Simulation summary

Compound, System, Method, Remark, Result
Mo (molybdenum), "Au(Mo)–V(Mo) complex, lowest-energy state along the hop path", GGA-PBEsol, this method missed its lab check, defect relaxation volume -5.2 Å^3
A-type lanthanum(III) oxide, "Zn(La)–V(La) complex, lowest-energy state along the hop path", HSE06 hybrid DFT, the pair may not be bound; a rival form or path lies close; not checked against measurements, Ω_rel for q = -4 with EF at the valence-band maximum 5.9 Å^3; relaxation volume in charge state -4 with the Fermi level at the conduction band minimum 2.6 Å^3